gaseous W(NtBu), name: (tert-butylimido)tungsten; r²SCAN-D4//ωB97X-D3(BJ) (remark: not checked against measurements); IP_vert: 6.24 eV; adiabatic IP: 6.22 eV; electron affinity (vertical): 0.53 eV; adiabatic EA: 0.72 eV; anion vertical detachment energy: 0.95 eV